First-principles data

Ni7Nb6 [#166], (10-11)-oriented surface, 12.4 Å film by r²SCAN => work function 4.1 eV
Ga3NAsSb [#44], (0 1 0)-oriented surface, 7.8 Å film by r²SCAN => work function 3.9 eV